Calculated properties

CaPdNiP2 (I-4m2), +3.6% [001] uniaxial strain; PBEsol; volume: 15 Å³ per atom
AlP (P42/mnm), biaxially strained by +1% in the (100) plane; BEEF-vdW; energy relative to the unstrained cell: 1.602 meV/atom; mean in-plane stress, positive in tension: 1.281 GPa
Ag4Al3 (Immm), biaxially strained by -2% in the (001) plane; r²SCAN; longest distance from Ag to its first shell of neighbours: 2.982 Å; strain normal to the (001) plane: 1.928 %
HgZrF6 (R-3); PBEsol; density: 4.481 g/cm³; mean distance to the nearest neighbour: 2.044 Å; lattice constant a: 5.908 Å; lattice constant c: 14.92 Å; mean distance from the Zr site to its 6 nearest neighbours: 2.009 Å
CuAu5 (Cmmm); LDA; density of states within about 0.2 eV of the Fermi level: 0.271 states/eV per atom
SrZrSe2 (P63/mmc); SevenNet-l3i5 (machine-learned potential); volume: 25 Å³ per atom
B4Al2PSb5 (P3m1); PET-OMat-S (machine-learned potential); lowest optical phonon at the zone centre (negative if imaginary): 38.95 cm⁻¹
ZrTiSi (P-62m); PBEsol; phonon-limited resistivity at 300 K: 36 μΩ cm
AgCNS (R3m); r²SCAN; lowest optical phonon at the zone centre (negative if imaginary): 50.32 cm⁻¹
CaAl2As2 (R-3m); PBEsol; bulk modulus: 62 GPa
RbZnSb (P63/mmc); SevenNet-0+D3(BJ) (machine-learned potential); shear modulus (Hill average): 9.20 GPa; Young's modulus (Hill average): 24.33 GPa; elastic constant C11: 50.00 GPa; elastic constant C12: 29.07 GPa; elastic constant C13: 11.94 GPa; elastic constant C33: 23.45 GPa
MgCd2Zn2Se5 (I-4m2); HSE06 (remark: without LO-TO splitting); highest zone-center phonon: 319 cm⁻¹